First-principles data

According to r²SCAN, PtSn2Ti6 (#189) has a formation energy from the elements of -0.49 eV/atom.
According to GGA-PBEsol, InAl7Hg2Sb8Te2 (#6) has a formation energy from the elements of -0.11 eV/atom.
According to GAM, Cd3HgSe2Te2 (Amm2) has a formation energy from the elements of -0.35 eV/atom.
At the GGA-PBEsol level, Ta2Nb5TiC6 (#38) shows a formation energy from the elements of -0.65 eV/atom.